Calculated properties

At the optB86b-vdW level, Ni2 Pt1 (Immm) (ε_[100] = -2%, uniaxial) shows a net magnetic moment μ of 0.5 Bohr magnetons per atom.

At the LDA (VWN) level, As1 Gd1 (Fm-3m) shows a net magnetic moment μ of 3.5 Bohr magnetons per atom.

According to DFT-PBE, C2 Ga1 Mn6 Pb1 (P4/mmm) has a net magnetic moment μ of 0.9 Bohr magnetons per atom.

According to revTPSS, Eu2SrP2O8 (R-3m) has a net magnetic moment μ of 1.1 Bohr magnetons per atom.

According to RPBE, Ba1 O6 Ti3 (R32) has a net magnetic moment μ of 0.2 Bohr magnetons per atom.

According to DFT-PBEsol, Cu1 Nd2 O4 (I4/mmm) (+0.75% biaxial strain parallel to (001)) has a net magnetic moment μ of 0.8 Bohr magnetons per atom.

According to DFT (r2SCAN), Co1 Ir1 Ru1 (I4mm) (remark: doubtful) has a net magnetic moment μ of 0.6 Bohr magnetons per atom.

According to rev-vdW-DF2, Re1 S2 Te2 V1 (P-6m2) (using the NbReS$_2$Te$_2$ cell parameters) has a net magnetic moment μ of 0.2 Bohr magnetons per atom.

At the DFT (r2SCAN) level, Fe3Co2NbO8 (C2) shows a net magnetic moment μ of 0.0 Bohr magnetons per atom.

According to DFT-PBEsol, Co1 Cu1 (P-6m2) has a net magnetic moment μ of 0.8 Bohr magnetons per atom.

At the DFT-PBEsol level, Co2 Fe2 Pt1 (R3m) shows a net magnetic moment μ of 1.8 Bohr magnetons per atom.

At the revPBE level, SrBaRhO4 (I4mm) (remark: doubtful) shows a net magnetic moment μ of 0.1 Bohr magnetons per atom.

At the DFT (r2SCAN) level, PdPtNi6 (Pmm2) shows a net magnetic moment μ of 0.7 Bohr magnetons per atom.

At the BLYP level, Co2 Fe1 Ni1 (I4/mmm) shows a net magnetic moment μ of 1.6 Bohr magnetons per atom.

At the hybrid DFT (HSE06) level, Cu1 O2 Zn1 (P3m1) shows a net magnetic moment μ of 0.2 Bohr magnetons per atom.

At the DFT-PBEsol level, KBiRu2O6 (Imm2) (-1.5% uniaxial strain along [001]) shows a net magnetic moment μ of 0.3 Bohr magnetons per atom.